DFT results

hydroxylated monoclinic HfO2(-111), with 2.3 terminal OH and 2.3 bridging OH per nm², surface Hf atom (bonded to 6 O, and to Cl of the adsorbate; 1.9 Å below the adsorbate-free surface's top heavy atom; one of 3 alike) beside reacted GeCl4 (split into Cl3Ge (on Hf and O) and Cl (on Hf)), coverage 0.76 per nm²
functional: r²SCAN ΔSCF on r²SCAN+rVV10 geometries
remark: its lab check passed, but had no case like this; its calibration, in a metal, may not carry over; other products may be lower; less sure for a transition metal in a compound
core-level Hf 4f7/2 binding energy (from the vacuum level of the adsorbate-free surface, calibrated to one measured line): 21.42 eV